Calculated properties

Formula, Symmetry, Case, Functional, Result
tetragonal SrCuO2, -, "(001)-plane biaxial strain: +1.6%, cell clamped out of plane", LDA (VWN), DOS within ~0.2 eV of E_F 0.192 states/eV per atom; ⟨v_F⟩ 6.434 10⁵ m/s
Zr2PdZn3In2, P-4m2, -, LAK, DOS within ~0.2 eV of E_F 0.411 states/eV per atom
tetragonal Pt5GaP, P4/mmm, uniaxially strained by -1.5% along [110], DFT-PBEsol, DOS within ~0.2 eV of E_F 0.172 states/eV per atom; ΔE vs. the undeformed cell 3.716 meV atom⁻¹; tension-positive uniaxial stress -5.384 GPa
cubic Y2PtAu, Fm-3m, -, hybrid DFT (HSE06), DOS within ~0.2 eV of E_F 0.499 states/eV per atom; ⟨v_F⟩ 8.072 10⁵ m/s